Compound & Case & Functional & Shortest Cu-O distance (center to ligand) [Å] & Longest Cu-O distance (center to ligand) [Å] & Cu-N distance [Å] & Smallest N-Cu-O angle [degrees] & Largest N-Cu-O angle [degrees] & O-Cu-O angle [degrees] \\
\hline
gaseous Cu(acac)(NMe3) & name: (acetylacetonato)(trimethylamine)copper & ωB97X-D3(BJ) & 1.898 & 2.136 & 1.992 & 99 & 165 & 96 \\